At the transition-state theory on optB88-vdW//r²SCAN+rVV10 (no better than guessing on published processes) level, the initial uptake of tetrakis(tert-butoxo)hafnium after the inhibitor pyridine (100 Pa; a layer with a one-molecule gap in each cell wherever it stays) on bare Cu(111) surface relative to amorphous HfO2 with 6.7 OH nm⁻² (precursor at 10 Pa) (remark: r2SCAN+rVV10 missed its lab check on sticking probabilities; first steps on ideal surfaces, not a film's selectivity; one patch of a glass that a learned potential made; the limits are for a further step that takes 1 s or no time; this approach missed its lab check on selectivity; uptake on Cu(111) is rough) shows a lower limit of log10 of the uptake rate on Cu(111) over that on HfO2 (250 °C) of -4.0, a lower limit of log10 of the uptake rate on Cu(111) over that on HfO2 (350 °C) of -6.5, a upper limit of log10 of the uptake rate on Cu(111) over that on HfO2 (250 °C) of -1.0 and a upper limit of log10 of the uptake rate on Cu(111) over that on HfO2 (350 °C) of -2.1.